Simulation summary

B16OsV15 (Pm, monoclinic), dilute-limit Os incorporation
functional: r2SCAN
impurity solution enthalpy: 0.28 eV
E_sol(dopant) at the solubility limit: 0.28 eV
dopant relaxation volume: 1.1 Å3
binding energy of the impurity-vacancy pair: 0.96 eV

LaZr35 (P-6m2), dilute La solute
functional: PBEsol
impurity solution enthalpy: 0.64 eV
E_sol(dopant) at the solubility limit: 0.64 eV
dopant relaxation volume: 7.7 Å3
binding energy of the impurity-vacancy pair: 0.37 eV